Simulation summary

TaOs$_{4}$Al$_{3}$ (P4/mmm) (partner: MgO(001)) was studied in r2SCAN meta-GGA, where its r²SCAN work of adhesion W$_{ad}$ with MgO(001) equals 2.35 J m-2. Within r2SCAN meta-GGA, Hf$_{9}$ZnSn$_{2}$ (P4/mmm) (partner: MgO(001)) is found to have a r²SCAN work of adhesion W$_{ad}$ with MgO(001) of 1.91 J m-2.